First-principles data

hybrid DFT (HSE06) predicts that FeMoSe4 [P2/c, monoclinic] has a volume per atom of 17.8 Å3/atom.

hybrid DFT (HSE06) gives Rb2CdGeSe4 [C2, monoclinic] a volume per atom of 33.5 Å3/atom.

DFT (LDA) gives Hf3Zr3PtCu [R3, rhombohedral] a volume per atom of 18.6 Å3/atom.

OFR2 gives Ta2TiSi2C5 [P3m1, trigonal] (P = 5 GPa) a volume per atom of 12.1 Å3/atom.